First-principles data

## BaSr4SnS6 (C2/m)
DFT (PBEsol) results
energy of mixing from Ba5SnS6 and Sr5SnS6 in the C2/m structure: 6.744 meV/atom